{"formula": "the reaction CH3NH* → CH3* + NH* on Ru(10-15)", "xc": "rev-vdW-DF2", "remark": "this method missed its lab check", "reaction barrier measured from the adsorbed reactant [eV]": 1.55}
{"formula": "Mo(C2H4)I3(a) → MoI3(a) + C2H4(a) on the molybdenum (110) surface", "xc": "rev-vdW-DF2", "remark": "this method missed its lab check; the barrier may be far too high, as the path may not begin at the reactant's lowest pose; only an estimate, as no saddle converged", "reaction barrier measured from the adsorbed reactant [eV]": 0.63}
{"formula": "reaction Zn(C2H5)(acac)* → Zn(acac)* + C2H5* on Rh(111)", "case": "acac: acetylacetonate", "xc": "r2SCAN+rVV10//rev-vdW-DF2", "remark": "the same calculation in rev-vdW-DF2 missed its lab check; the slab's lower magnetic state isn't used", "reaction barrier measured from the adsorbed reactant [eV]": 0.03, "apparent activation barrier, referenced to the gas-phase reactant [eV]": -2.99}
{"formula": "the reaction CH3C(CH2)2NH2* → CH3C(CH)(CH2)NH2* + H* on Mo/N-terminated β-Mo2N(001)", "xc": "RPBE//rev-vdW-DF2", "reaction barrier measured from the adsorbed reactant [eV]": 0.69}
{"formula": "the reaction BO* → B* + O* on Ir(111)", "xc": "r2SCAN+rVV10//rev-vdW-DF2", "remark": "the same calculation in rev-vdW-DF2 missed its lab check", "reaction barrier measured from the adsorbed reactant [eV]": 2.18}